low-density amorphous InGaZnO4 (4.75 g/cm³), O atom (bonded to 2 In and 2 Zn; 3.75 Å from the defect) at interstitial H (charge -1; as a hydroxyl; nearest metals Ga at 2.4 Å, Zn at 2.6 Å, In at 2.8 Å, Zn at 3.3 Å and Zn at 3.4 Å) by LAK on r2SCAN geometries (remark: such values missed their lab check; a learned potential made the glass; metals trap two of the electrons, and in HSE06 such forms are almost never as stable as charge +1; includes a lasting rearrangement of the glass) -> quadrupole coupling C_Q of ¹⁷O 1.36 MHz